Computed values

At the PBE level, AgCu₇O₄ (R3̄m) (uniaxial ε_[11̄00] = -4.5%, ε_⊥ = 0) (remark: doubtful) shows an energy difference ΔE with respect to the unstrained lattice of 13.25 meV per atom. According to GFN1-xTB (tight binding), Sn₂Ge₅Si (R3m) (-2% equibiaxial strain in (0001)) has an energy difference ΔE with respect to the unstrained lattice of 5.955 meV per atom and a half-trace of the in-plane stress tensor (compression negative) of -1.739 GPa.